First-principles data

## methylated amorphous SiO$_{2}$ with 2.8 Si-CH$_{3}$/nm² and 1.4 OH/nm² (model of SiOCH), reaction [C2H3O2]* + CoCp2 → C5H5* + [C2H3O2]Co(C5H5) (CoCp2 = bis(cyclopentadienyl)cobalt) at a full inhibitor layer of acetic acid (bound by AcOH + OH* → C2H3O2* + H2O; 0.7 per nm²), in-plane cell area 1.45 nm², pressure of the gas 10 Pa
transition-state theory on r2SCAN+rVV10 results
remark: not checked against measurements; a higher saddle may lie on the way; from a constrained structure, not a true saddle; its electronic state is in doubt; one patch of a glass that a learned potential made; the by-product is still bonded; the slab may have a lower form; with estimated vibrations
log10 of the net rate per site in s⁻¹, ignoring competing reactions (150 °C): -23.6
log10 of the net rate per site in s⁻¹, ignoring competing reactions (250 °C): -19.1
log10 of the net rate per site in s⁻¹, ignoring competing reactions (350 °C): -16.0

## bare ruthenium(0001), reaction CoCp(CO)2 → Co(C5H5)(CO)* + CO* (CoCp(CO)2 = dicarbonyl(cyclopentadienyl)cobalt) at a full inhibitor layer of (dimethylamino)trimethylsilane (bound by SiMe3(NMe2) → SiC5H14N* + ½ H2; 1.9 per nm²), less one molecule per cell,, in-plane cell area 1.57 nm², pressure of the gas 10 Pa
transition-state theory on r2SCAN+rVV10 results
remark: not checked against measurements; with estimated vibrations
log10 of the net rate per site in s⁻¹, ignoring competing reactions (150 °C): 4.3
log10 of the net rate per site in s⁻¹, ignoring competing reactions (250 °C): 4.2
log10 of the net rate per site in s⁻¹, ignoring competing reactions (350 °C): 4.2

## amorphous Si$_{3}$N$_{4}$ film surface with NH$_{2}$ and NH site densities of 4.3 and 4.3 nm⁻², respectively, reaction RuO4 → RuO4* (in which the surface's Si-N bond parts) at a full inhibitor layer of methanesulfonic acid (bound by MeSO3H + NH2* → CH3SO3* + NH3; 3.4 per nm²), in-plane cell area 1.16 nm², pressure of the gas 10 Pa
transition-state theory on optB88-vdW//r2SCAN+rVV10 results
remark: not checked against measurements; a structure isn't fully relaxed; from a constrained structure, not a true saddle; its edge-sharing tetrahedra may be unusually reactive; its electronic state is in doubt; one patch of a glass that a learned potential made; other bonds change too; the final products' energy is unknown; the slab has a lower form; with estimated vibrations
log10 of the net rate per site in s⁻¹, ignoring competing reactions (150 °C): -61.2
log10 of the net rate per site in s⁻¹, ignoring competing reactions (250 °C): -49.3
log10 of the net rate per site in s⁻¹, ignoring competing reactions (350 °C): -41.3

## bare tungsten(110), reaction HfCp(OMe)3 → C8H13HfO3* + H* (by C-H scission; HfCp(OMe)3 = (cyclopentadienyl)trimethoxohafnium) at a full inhibitor layer of butanethiol (bound by BuSH → C4H9* + S* + ½ H2; 2.7 per nm²), less one molecule per cell,, in-plane cell area 1.48 nm², pressure of the gas 10 Pa
transition-state theory on optB88-vdW//r2SCAN+rVV10 results
remark: not checked against measurements; assumes that the H is carried off; with estimated vibrations
log10 of the net rate per site in s⁻¹, ignoring competing reactions (150 °C): 4.1
log10 of the net rate per site in s⁻¹, ignoring competing reactions (250 °C): 3.8
log10 of the net rate per site in s⁻¹, ignoring competing reactions (350 °C): 2.3